Calculated properties

Calculations on a Zn atom (bonded to 3 O and 1 H; to 4 O without the defect; 1.75 Å from the defect) at interstitial H (charge -1; as H on metal; nearest metals Ga at 1.6 Å, Zn at 1.7 Å, In at 2.9 Å, Zn at 3.0 Å and Zn at 3.5 Å) in am-InGaZnO$_{4}$ with DFT (r2SCAN) (remark: not checked against measurements; a learned potential made the glass; usually not the lowest form at this charge; includes a lasting rearrangement of the glass; without the cell's charged background, about 0.2 eV higher per unit of positive charge; with the core hole its sign may differ) yield a Zn 1s binding energy shift in the initial-state approximation, relative to the Zn mean in the pristine film of 0.42 eV and an initial-state contribution to the Zn 1s binding energy shift, referenced to the same atom with no defect present of 0.64 eV.
With DFT (r2SCAN), we obtain for a Zn atom (bonded to 4 O; 3.99 Å from the defect) at an O vacancy holding one H (charge +1; as H on metal; the missing O was bonded to 3 Ga; nearest metals Ga at 1.7 Å, Ga at 1.9 Å, Ga at 2.0 Å, Zn at 3.5 Å and Zn at 3.5 Å) in amorphous InGaZnO_x (In/Ga/Zn molar ratio 1/3/2) (remark: not checked against measurements; a learned potential made the glass; without the cell's charged background, about 0.2 eV higher per unit of positive charge; with the core hole its sign may differ) a Zn 1s binding energy shift in the initial-state approximation, relative to the Zn mean in the pristine film of -0.17 eV and an initial-state contribution to the Zn 1s binding energy shift, referenced to the same atom with no defect present of -0.05 eV.
With DFT (r2SCAN), we obtain for a Zn atom (bonded to 4 O; 2.59 Å from the defect) at interstitial H (charge -1; as H on metal; nearest metals Zn at 1.6 Å, Zn at 1.9 Å, Zn at 2.6 Å, Ga at 2.8 Å and Zn at 3.2 Å) in amorphous InGaZnO_x (In/Ga/Zn molar ratio 1/1/2) (remark: not checked against measurements; a learned potential made the glass; usually not the lowest form at this charge; without the cell's charged background, about 0.2 eV higher per unit of positive charge; with the core hole its sign may differ) a Zn 1s binding energy shift in the initial-state approximation, relative to the Zn mean in the pristine film of 0.07 eV and an initial-state contribution to the Zn 1s binding energy shift, referenced to the same atom with no defect present of -0.02 eV.
Calculations on a Zn atom (bonded to 4 O; 2.88 Å from the defect) at interstitial H (charge -1; as a hydroxyl; nearest metals Zn at 2.4 Å, Zn at 2.6 Å, Zn at 2.7 Å, Zn at 2.7 Å and Zn at 2.9 Å) in In-Zn-O in the amorphous phase (In:Zn at. ratio 1:1) with DFT (r2SCAN) (remark: not checked against measurements; a learned potential made the glass; it may ionize in a larger cell; metals trap two of the electrons, and in HSE06 such forms are almost never as stable as charge +1; includes a lasting rearrangement of the glass; without the cell's charged background, about 0.2 eV higher per unit of positive charge; with the core hole its sign may differ) yield a Zn 1s binding energy shift in the initial-state approximation, relative to the Zn mean in the pristine film of 0.04 eV and an initial-state contribution to the Zn 1s binding energy shift, referenced to the same atom with no defect present of 0.20 eV.
Calculations on a Zn atom (bonded to 4 O; 3.59 Å from the defect) at interstitial H (charge +1; as a hydroxyl; nearest metals Zn at 2.5 Å, Zn at 2.5 Å, Zn at 2.6 Å, Zn at 2.6 Å and Zn at 2.6 Å) in In-Zn-O in the amorphous phase (In:Zn at. ratio 1:3) with DFT (r2SCAN) (remark: not checked against measurements; a learned potential made the glass; includes a lasting rearrangement of the glass; without the cell's charged background, about 0.2 eV higher per unit of positive charge; with the core hole its sign may differ) yield a Zn 1s binding energy shift in the initial-state approximation, relative to the Zn mean in the pristine film of -0.08 eV and an initial-state contribution to the Zn 1s binding energy shift, referenced to the same atom with no defect present of 0.06 eV.
With DFT (r2SCAN), we obtain for a Zn atom (bonded to 5 O; to 3 O without the defect; 3.79 Å from the defect) at interstitial H (charge +1; as a hydroxyl; nearest metals Zn at 2.4 Å, In at 2.7 Å, In at 2.7 Å, In at 2.7 Å and Ga at 3.4 Å) in amorphous InGaZnO_x (In/Ga/Zn molar ratio 3/1/2) (remark: not checked against measurements; a learned potential made the glass; without the cell's charged background, about 0.2 eV higher per unit of positive charge; with the core hole its sign may differ) a Zn 1s binding energy shift in the initial-state approximation, relative to the Zn mean in the pristine film of 0.59 eV and an initial-state contribution to the Zn 1s binding energy shift, referenced to the same atom with no defect present of -0.14 eV.
With DFT (r2SCAN), we obtain for a Zn atom (bonded to 5 O; to 4 O without the defect; 3.72 Å from the defect) at an O vacancy holding one H (charge -1; as H on metal; the missing O was bonded to 4 In; nearest metals In at 1.7 Å, In at 2.2 Å, In at 2.3 Å, In at 2.6 Å and In at 3.7 Å) in amorphous InGaZnO_x (In/Ga/Zn molar ratio 5/1/6) (remark: not checked against measurements; a learned potential made the glass; it may ionize in a larger cell; metals trap two of the electrons, and in HSE06 such forms are almost never as stable as charge +1; without the cell's charged background, about 0.2 eV higher per unit of positive charge; with the core hole its sign may differ) a Zn 1s binding energy shift in the initial-state approximation, relative to the Zn mean in the pristine film of 0.03 eV and an initial-state contribution to the Zn 1s binding energy shift, referenced to the same atom with no defect present of -0.06 eV.
Calculations on a Zn atom (bonded to 4 O; 3.80 Å from the defect) at an O vacancy (charge +2; the missing O was bonded to 3 In; nearest metals In at 2.2 Å, In at 2.5 Å, Ga at 2.7 Å, Zn at 2.7 Å and Zn at 2.8 Å) in amorphous In-Ga-Zn oxide (In:Ga:Zn = 2:1:1) with DFT (r2SCAN) (remark: not checked against measurements; a learned potential made the glass; includes a lasting rearrangement of the glass; without the cell's charged background, about 0.2 eV higher per unit of positive charge; with the core hole its sign may differ) yield a Zn 1s binding energy shift in the initial-state approximation, relative to the Zn mean in the pristine film of -0.42 eV and an initial-state contribution to the Zn 1s binding energy shift, referenced to the same atom with no defect present of 0.19 eV.